Computed values

rhombohedral AgNO₃ (R3c, No. 161), ε = +2% along [0001], all other strain components zero; MACE-MPA-0+D3(BJ) (machine-learned potential) (remark: doubtful: it relaxed to a cell whose proportions differ from the given one's by over 8%); energy relative to the unstrained structure: 0.622 meV atom⁻¹; longitudinal stress in uniaxial tension (+) or compression (−): 0.700 GPa
rock-salt TiN, (110) biaxial strain, ε = -1.5%; GFN1-xTB (tight binding); energy relative to the unstrained structure: 4.320 meV atom⁻¹; ⟨σ∥⟩ (tension positive): -5.896 GPa
hexagonal TaWCo₆ (P6̄m2, No. 187), uniaxial strain ∥ [0001]: -2%; EAM (force field); energy relative to the unstrained structure: 4.286 meV atom⁻¹; longitudinal stress in uniaxial tension (+) or compression (−): -5.622 GPa
rhombohedral MgAl₂O₄ (R3m, No. 160), under biaxial strain of -1.5% in the (0001) plane, other dimensions fixed; PET-MAD-S 1.6 (machine-learned potential); energy relative to the unstrained structure: 6.602 meV atom⁻¹; ⟨σ∥⟩ (tension positive): -7.749 GPa
orthorhombic BaPbO₃ (Imma, No. 74), ε = +1% along [100], all other strain components zero; PET-OMAD-S (machine-learned potential); energy relative to the unstrained structure: 0.830 meV atom⁻¹; longitudinal stress in uniaxial tension (+) or compression (−): 1.677 GPa
orthorhombic Ge₃Si₅ (Cmm2, No. 35), uniaxial strain ∥ [010]: +1.6%; Tersoff (force field); energy relative to the unstrained structure: 2.471 meV atom⁻¹; longitudinal stress in uniaxial tension (+) or compression (−): 2.341 GPa
trigonal In₂AlSb₃ (P3m1, No. 156), uniaxial strain ∥ [112̄0]: -1%; PET-MAD-S 1.6 (machine-learned potential); energy relative to the unstrained structure: 0.614 meV atom⁻¹; longitudinal stress in uniaxial tension (+) or compression (−): -0.596 GPa
hexagonal ZnS (P6₃mc, No. 186), (0001) biaxial strain, ε = -1.6%; Stillinger-Weber (force field); energy relative to the unstrained structure: 3.769 meV atom⁻¹; ⟨σ∥⟩ (tension positive): -2.184 GPa
CoNiSi4 (R-3m), -0.8% biaxial strain in the (0001) plane; PET-MAD-S 1.6 (machine-learned potential); energy relative to the unstrained structure: 1.740 meV atom⁻¹; ⟨σ∥⟩ (tension positive): -2.782 GPa
rhombohedral InGaMgO₄ (R3m, No. 160), (0001) biaxial strain, ε = +1.5%; PET-OMat-S (machine-learned potential); energy relative to the unstrained structure: 4.171 meV atom⁻¹; ⟨σ∥⟩ (tension positive): 3.594 GPa
rhombohedral Nb₃Mo₃PtAl (R3, No. 146), uniaxial strain ∥ [0001]: -2%; PET-OMAD-S (machine-learned potential); energy relative to the unstrained structure: 4.324 meV atom⁻¹; longitudinal stress in uniaxial tension (+) or compression (−): -4.377 GPa
tetragonal LaAlO₃ (I4/mcm, No. 140), ε = +2% along [001], all other strain components zero; PET-MAD-S 1.6 (machine-learned potential); energy relative to the unstrained structure: 3.854 meV atom⁻¹; longitudinal stress in uniaxial tension (+) or compression (−): 5.585 GPa
A7 Sb, (101̄0) biaxial strain, ε = -2.25%; PBEsol; energy relative to the unstrained structure: 6.706 meV atom⁻¹; ⟨σ∥⟩ (tension positive): -1.696 GPa
hexagonal LaRu₃Si₂ (P6/mmm, No. 191), (101̄0) biaxial strain, ε = +1%; PET-OMat-S (machine-learned potential); energy relative to the unstrained structure: 3.227 meV atom⁻¹; ⟨σ∥⟩ (tension positive): 2.935 GPa
Hf2TiSnS8 (Cm), +3% biaxial strain in the (100) plane; PBE+D3(BJ); energy relative to the unstrained structure: 17.39 meV atom⁻¹; ⟨σ∥⟩ (tension positive): 4.293 GPa
TiSnS4 (P-3m1), +2.4% biaxial strain in the (0001) plane; MACE-MPA-0+D3(BJ) (machine-learned potential); energy relative to the unstrained structure: 11.83 meV atom⁻¹; ⟨σ∥⟩ (tension positive): 3.733 GPa
tetragonal Sr₂ZnN₂ (I4/mmm, No. 139), (001) biaxial strain, ε = +2%; optB88-vdW; energy relative to the unstrained structure: 6.345 meV atom⁻¹; ⟨σ∥⟩ (tension positive): 2.609 GPa
Ruddlesden-Popper Sr3Mo2O7 (I4/mmm), -1% biaxial strain in the (001) plane; PET-OMAD-S (machine-learned potential); energy relative to the unstrained structure: 2.698 meV atom⁻¹; ⟨σ∥⟩ (tension positive): -3.266 GPa
MgInAlO4 (Imma), -2.25% biaxial strain in the (001) plane; MACE-MPA-0 (machine-learned potential); energy relative to the unstrained structure: 8.021 meV atom⁻¹; ⟨σ∥⟩ (tension positive): -5.070 GPa
kappa-Al₂O₃, under biaxial strain of +2.4% in the (010) plane, other dimensions fixed; PBE; energy relative to the unstrained structure: 14.05 meV atom⁻¹; ⟨σ∥⟩ (tension positive): 9.915 GPa
β-quartz SiO₂, uniaxial strain ∥ [11̄00]: -1.5%; PET-OMAD-S (machine-learned potential); energy relative to the unstrained structure: 1.107 meV atom⁻¹; longitudinal stress in uniaxial tension (+) or compression (−): -1.700 GPa
rhombohedral ZnSiN₂ (R3m, No. 160), (0001) biaxial strain, ε = -2.4%; PBEsol; energy relative to the unstrained structure: 16.21 meV atom⁻¹; ⟨σ∥⟩ (tension positive): -10.51 GPa
orthorhombic HfTi₃Si₈ (C222, No. 21), under biaxial strain of -3.6% in the (001) plane, other dimensions fixed; PBE (remark: doubtful); energy relative to the unstrained structure: 57.09 meV atom⁻¹
Ti3AlN (Pm-3m), +0.75% biaxial strain in the (001) plane; WC; energy relative to the unstrained structure: 0.497 meV atom⁻¹; ⟨σ∥⟩ (tension positive): 1.233 GPa
tetragonal Ruddlesden-Popper Sr3Hf2O7 (I4/mmm), -1.6% biaxial strain in the (001) plane; MACE-MPA-0+D3(BJ) (machine-learned potential); energy relative to the unstrained structure: 7.748 meV atom⁻¹; ⟨σ∥⟩ (tension positive): -5.475 GPa
monoclinic Pb₅Zr₃Ti₂O₁₅ (Cm, No. 8), uniaxial strain ∥ [100]: +2%; PET-OMAD-S (machine-learned potential); energy relative to the unstrained structure: 1.095 meV atom⁻¹; longitudinal stress in uniaxial tension (+) or compression (−): 1.173 GPa
HfPtSe₃Te, free-standing 2D crystal, biaxially strained in plane by -0.8%; PET-MAD-S 1.6 (machine-learned potential); energy relative to the unstrained structure: 1.107 meV atom⁻¹; avg. in-plane σ2D (tension > 0): -0.570 N/m
wurtzite InP, uniaxial strain ∥ [0001]: +1.5%; GFN1-xTB (tight binding); energy relative to the unstrained structure: 1.863 meV atom⁻¹; longitudinal stress in uniaxial tension (+) or compression (−): 1.514 GPa
orthorhombic Bi₂WO₆ (Aea2, No. 41), uniaxial strain ∥ [001]: +0.8%; PBEsol; energy relative to the unstrained structure: 0.313 meV atom⁻¹; longitudinal stress in uniaxial tension (+) or compression (−): 1.111 GPa
Zr₂CSn MAX phase, (0001) biaxial strain, ε = -0.75%; SevenNet-0 (machine-learned potential); energy relative to the unstrained structure: 0.986 meV atom⁻¹; ⟨σ∥⟩ (tension positive): -1.171 GPa
tetragonal Sr₂TiSnO₆ (P4/m, No. 83), under biaxial strain of -2.25% in the (110) plane, other dimensions fixed; rigid-ion Morse (force field) (remark: doubtful); energy relative to the unstrained structure: 16.37 meV atom⁻¹; ⟨σ∥⟩ (tension positive): -9.732 GPa
monoclinic Ga₄Al₄NP₇ (Cm, No. 8), [001]–[010] shear strain: +2.4%; GFN1-xTB (tight binding); energy relative to the unstrained structure: 1.469 meV atom⁻¹; shearing stress: 0.954 GPa